NiPTe (P3m1, trigonal) was studied in r2SCAN+SOC, where its average DOS within approximately ±0.2 eV of the Fermi level equals 0.409 states/eV per atom.

Within DFT (r2SCAN), ScAg5Si (P4/mmm) (on the lattice of ScPt5Si) is found to have a bulk resistivity at room temperature of 12.0 μΩ cm.

the potassium scandium chloride K3ScCl6 (R-3, rhombohedral) ([0001] axis strained uniaxially by +2.4%) was studied in HSE12, where its calculated band gap equals 6.36 eV.

ordered Mg0.5Cd0.25Hg0.25S0.75Se0.25 (Pm, monoclinic) was studied in DFT (r2SCAN), where its wavenumber of the lowest-lying optical phonon at the Brillouin zone centre (negative if imaginary) equals 28.33 1/cm.